The (100) surface of CdZnS2 (Pmc21) (ending in ZnS over CdS, from the bulk band edges) was studied in DFT-HSE06, where its electron affinity equals 4.21 eV.
Within DFT-HSE06, the (110) surface of HfNbO4 (I41md) (ending in 2 O over HfNb, from the bulk band edges) is found to have an electron affinity of 3.90 eV.